According to rev-vdW-DF2, ZrCp(NMe₂)₃ on the bare (110) face of Ta (coverage 0.81 per nm², reacted: split into ZrC11H22N3 (on Ta) and H (on Ta), 2 C-H bonds opened and 1 Zr-C and 1 Zr-H bonds formed) (remark: the same calculation in r2SCAN+rVV10 missed its lab check; other products may be lower) has a reactive adsorption energy from the gas (negative if exothermic) of -4.87 eV.

According to HSE06-D3//r²SCAN+rVV10, F₂/hydroxylated β-Ga₂O₃(010) with terminal and bridging OH coverages of 5.8 and 5.8 nm⁻² respectively (coverage 0.73 per nm², reacted: split into OHF (with OH from the surface, unbound) and F (on Ga), 1 F-F bond opened) (remark: not checked against measurements; other products may be lower) has a reactive adsorption energy from the gas (negative if exothermic) of -2.30 eV.

According to ωB97M-V//r²SCAN+rVV10, AlEt3 adsorbed on GaN(0001), with OH on three in four of the top Ga atoms and H2O on the rest (coverage 0.95 per nm², reacted: split into AlC4H11O (with OH from the surface, on O) and C2H5 (on Ga), 1 Al-C bond opened) (remark: not checked against measurements; the slab has an unscreened polarization field; counts from the monomer, though the vapour can be largely dimers; the surface is metastable, as it has a lower form; other products may be lower) has a reactive adsorption energy from the gas (negative if exothermic) of -1.81 eV.

According to HSE06-D3//r²SCAN+rVV10, acetylacetone (enol) adsorbed on bare rutile GeO2(110) (coverage 0.93 per nm², reacted: split into C5H7O2 (on Ge) and H (on O), 1 O-H bond opened) (remark: depends on the slab's thickness; other products may be lower) has a reactive adsorption energy from the gas (negative if exothermic) of -2.55 eV.

At the ωB97M-V//r²SCAN+rVV10 level, SF₆/β-Si₃N₄(0001) (clean surface) (coverage 0.67 per nm², reacted: split into SF2 (on N) and 4 × F (on Si), 4 S-F bonds opened) (remark: not checked against measurements; the surface is metastable, as it has a lower form; other products may be lower) shows a reactive adsorption energy from the gas (negative if exothermic) of -13.30 eV.

At the ωB97M-V//r²SCAN+rVV10 level, InMe3 adsorbed on bare amorphous HfO2 (coverage 0.84 per nm², reacted: split into InC2H6 (on O) and CH3 (on Hf), 1 In-C bond opened) (remark: not checked against measurements; one small patch, and a learned potential made the glass; other products may be lower) shows a reactive adsorption energy from the gas (negative if exothermic) of -2.21 eV.

At the RPBE-D3//r²SCAN+rVV10 level, WCl₅ adsorbed on an α-cristobalite SiO₂(101) slab carrying 4.9 Si-CH₃ per nm² (coverage 0.61 per nm², reacted: split into WCH3Cl4 (with CH3 from the surface, unbound) and Cl (on Si), 1 W-Cl bond opened) (remark: not checked against measurements; other products may be lower) shows a reactive adsorption energy from the gas (negative if exothermic) of -0.39 eV.

At the RPBE-D3//r²SCAN+rVV10 level, CF₂ adsorbed on Ge(111)-(1×1)-H with monolayer H termination of the top Ge atoms (coverage 0.80 per nm², reacted: CHF2 (with H from the surface, on Ge)) (remark: not checked against measurements; other products may be lower) shows a reactive adsorption energy from the gas (negative if exothermic) of -2.43 eV.